First-principles data

Pt2ZnIn2 (Immm) / r2SCAN / reflectance at 450 nm: 45 % / reflectance at 550 nm: 54 % / reflectance at 633 nm: 60 % / reflectance at 650 nm: 61 %
SrPt2In (R-3m) / r2SCAN / reflectance at 450 nm: 44 % / reflectance at 550 nm: 57 % / reflectance at 633 nm: 60 % / reflectance at 650 nm: 60 %
Ba2Ag3AuZn4 (P-4m2) / r2SCAN / reflectance at 450 nm: 67 % / reflectance at 550 nm: 71 % / reflectance at 633 nm: 65 % / reflectance at 650 nm: 65 %
Y3Au5 (P-62m) / r2SCAN / reflectance at 450 nm: 51 % / reflectance at 550 nm: 44 % / reflectance at 633 nm: 50 % / reflectance at 650 nm: 54 %